Calculated properties

[PBEsol ΔSCF on HSE06 geometries] atomistic model 3 of SiO₂ on the (001) surface of silicon, Si atom (bonded to 4 Si at 2.43 to 2.51 Å; 1.8 Å from the defect's centre; 3.4 Å into the Si from the interface) at a Si vacancy with added H (charge 0; spin moment 1 μB; 3.0 Å into the Si from the interface) in a stack (remark: atoms' shifts narrowly missed their lab check; one small model of the interface; the mean of any spin-split line; atoms move off their sites; the frozen core made Si's shifts 12% too large in test molecules): core-level Si 2p binding-energy shift (relative to the mean line inside the Si without the defect) = 0.17 eV
[PBEsol ΔSCF on HSE06 geometries] monoclinic HfO₂(001) slab supported on non-crystalline SiO₂, Si atom (bonded to 3 O at 1.61 to 1.65 Å and 1 Si at 2.37 Å; 1.4 Å from the defect's centre; 4.2 Å into the amorphous SiO2 from the interface) at an O vacancy (charge 0; 4.6 Å into the amorphous SiO2 from the interface) in a stack (remark: atoms' shifts narrowly missed their lab check; one small model of the interface; the frozen core made Si's shifts 12% too large in test molecules): core-level Si 2p binding-energy shift (relative to the mean line inside the amorphous SiO2 without the defect) = -0.68 eV, initial-state part of the Si 2p shift (relative to the mean line inside the amorphous SiO2 without the defect) = -0.17 eV, final-state (screening) part of the Si 2p shift (relative to the mean line inside the amorphous SiO2 without the defect) = -0.51 eV